Calculated properties

According to ωB97M-V//r2SCAN+rVV10, the reaction O-H* + WF6 → O-WF5* + HF at a full inhibitor layer of (dimethylamino)trimethylsilane (bound by SiMe3(NMe2) + H* → SiC3H9* + C2H7N; 2.8 per nm²) on amorphous SiO2 with 4.1×10¹⁴ OH/cm² (surface cell area 1.45 nm²) (remark: not checked against measurements; one patch of a glass that a learned potential made; the slab has a lower form) has a ΔE‡ relative to the separated reactants of 1.54 eV, an activation barrier from the adsorbed state of 1.88 eV, a ΔE_TS, inhibited minus uninhibited surface, each at its best site of 1.45 eV, a reaction energy to the adsorbed products, relative to the separated reactants of 0.42 eV and an overall energy change of reaction from isolated reactants to isolated products of 0.84 eV. According to r2SCAN+rVV10, the reaction Ta(NtBu)(NMe2)3 → Ta(NtBu)(NMe2)2* + NMe2* (Ta(NtBu)(NMe2)3 = (tert-butylimido)tris(dimethylamido)tantalum) at a full inhibitor layer of (dimethylamino)trimethylsilane (bound by SiMe3(NMe2) → SiC5H14N* + ½ H2; 2.0 per nm²), less one molecule per cell, on bare W(110) (1.48 nm² cell) (remark: not checked against measurements) has a ΔE‡ relative to the separated reactants of -1.60 eV, an activation barrier from the adsorbed state of 0.59 eV, a ΔE_TS, inhibited minus uninhibited surface, each at its best site of 2.72 eV and a reaction energy to the adsorbed products, relative to the separated reactants of -2.23 eV. At the r2SCAN+rVV10 level, the reaction N-H* + Ru(tmm)(CO)3 → N-Ru(CO)3(tmm·H)* (Ru(tmm)(CO)3 = tricarbonyl(trimethylenemethane)ruthenium) at a full inhibitor layer of methanesulfonic acid (bound by MeSO3H + NH2* → CH3SO3* + NH3; 3.4 per nm²) on amorphous Si3N4 film surface with NH2 and NH site densities of 4.3 and 4.3 nm⁻², respectively (surface cell area 1.16 nm²) (remark: not checked against measurements; a higher saddle may lie on the way; from a constrained structure, not a true saddle; its edge-sharing tetrahedra may be unusually reactive; one patch of a glass that a learned potential made; the slab has a lower form; the true top may be higher) shows a ΔE‡ relative to the separated reactants of 2.15 eV, an activation barrier from the adsorbed state of 2.83 eV and a ΔE_TS, inhibited minus uninhibited surface, each at its best site of 1.78 eV. At the optB88-vdW//r2SCAN+rVV10 level, the reaction HfCp(NMe2)3 → C11H22HfN3* + H* (by C-H scission; HfCp(NMe2)3 = (cyclopentadienyl)tris(dimethylamido)hafnium) at a full inhibitor layer of N,N-dimethylaniline (bound by PhNMe2 → C8H10N* + ½ H2; 1.9 per nm²), less one molecule per cell, on clean ruthenium (0001) surface (surface cell area 1.57 nm²) (remark: not checked against measurements) shows a ΔE‡ relative to the separated reactants of -1.11 eV, an activation barrier from the adsorbed state of 0.32 eV, a ΔE_TS, inhibited minus uninhibited surface, each at its best site of 1.06 eV and a reaction energy to the adsorbed products, relative to the separated reactants of -1.88 eV. At the rev-vdW-DF2//r2SCAN+rVV10 level, the reaction [C2H3O2]* + Hf(NEtMe)4 → NEtMe* + [C2H3O2]Hf(NEtMe)3* (Hf(NEtMe)4 = tetrakis(ethylmethylamido)hafnium) at a full inhibitor layer of acetic acid (bound by AcOH + OH* → C2H3O2* + H2O; 6.7 per nm²), less one molecule per cell, on amorphous HfO2 with 6.7 OH per nm² (1.19 nm² cell) (remark: not checked against measurements; an unconfirmed saddle; one patch of a glass that a learned potential made) shows a ΔE‡ relative to the separated reactants of 1.27 eV. According to rev-vdW-DF2//r2SCAN+rVV10, the reaction [C6H6N]* + Ru(EtCp)2 → EtCp* + [C6H6N]Ru(EtCp) (Ru(EtCp)2 = bis(ethylcyclopentadienyl)ruthenium) at a full inhibitor layer of aniline (bound by aniline + OH* → C6H6N* + H2O; 4.5 per nm²) on amorphous Al2O3 with 7.2×10¹⁴ OH/cm² (surface cell area 1.11 nm²) (remark: not checked against measurements; a surface atom is drawn up, over an unknown barrier; an inhibitor lifts off the surface, over an unknown barrier; from a constrained structure, not a true saddle; one patch of a glass that a learned potential made; the slab has a lower form) has a ΔE‡ relative to the separated reactants of 5.13 eV and an activation barrier from the adsorbed state of 5.73 eV. According to optB88-vdW//r2SCAN+rVV10, the reaction Mo(NtBu)2(NMe2)2 → Mo(NtBu)(NMe2)2* + NtBu* (Mo(NtBu)2(NMe2)2 = bis(tert-butylimido)bis(dimethylamido)molybdenum) at a full inhibitor layer of butanal (bound by butanal → C4H7O* + ½ H2; 5.9 per nm²) on bare Mo(110) (1.54 nm² cell) (remark: not checked against measurements; a structure isn't fully relaxed; a surface atom is drawn up, over an unknown barrier; from a constrained structure, not a true saddle; its electronic state is in doubt; the inhibitors move aside, over an unknown barrier) has a ΔE‡ relative to the separated reactants of 5.03 eV, an activation barrier from the adsorbed state of 5.97 eV and a ΔE_TS, inhibited minus uninhibited surface, each at its best site of 9.26 eV. According to r2SCAN+rVV10, the reaction Ru(tmm)(CO)3 → Ru(tmm)(CO)2* + CO* (Ru(tmm)(CO)3 = tricarbonyl(trimethylenemethane)ruthenium) at a full inhibitor layer of benzenethiol (bound by PhSH → C6H5S* + ½ H2; 2.8 per nm²), less one molecule per cell, on bare TiN(100) (1.78 nm² cell) (remark: not checked against measurements; a spectator ligand has slipped on or left its metal; an unconfirmed saddle) has a ΔE‡ relative to the separated reactants of 0.48 eV and a ΔE_TS, inhibited minus uninhibited surface, each at its best site of 1.25 eV. According to rev-vdW-DF2//r2SCAN+rVV10, the reaction [C2H5O]* + Ru(tmm)(CO)3 → [C2H5O]Ru(tmm)(CO)2* + CO (Ru(tmm)(CO)3 = tricarbonyl(trimethylenemethane)ruthenium) at a full inhibitor layer of ethanol (bound by EtOH + OH* → C2H5O* + H2O; 4.1 per nm²) on amorphous TiO2 with 4.1×10¹⁴ OH/cm² (surface cell area 1.46 nm²) (remark: not checked against measurements; an unconfirmed saddle; one patch of a glass that a learned potential made) has a ΔE‡ relative to the separated reactants of 1.14 eV and an activation barrier from the adsorbed state of 1.74 eV.